Computed values

Compound; Symmetry; Method; Remark; Energy of formation [eV per atom]
NaAgLiRhH6; F-43m; PET-OMAD-S (machine-learned potential); -; -0.22
Ti3SSe3Te2; P3m1; r²SCAN; doubtful: it includes the strain energy of another functional's geometry; -1.17
HfZrGe2As2; P4mm; optB88-vdW; -; -0.67
Ca5MgSSe5; Cm; HSE; -; -2.07
ordered SrS0.25Se0.75; R-3m; GGA-PBEsol; -; -2.11
NiCuZnAl; F-43m; r²SCAN; -; -0.33
ordered HgSnAs1.5Sb0.5; C2; GGA-PBEsol; -; 0.02
AuInSe2; R-3m; PET-OMAD-S (machine-learned potential); -; -0.24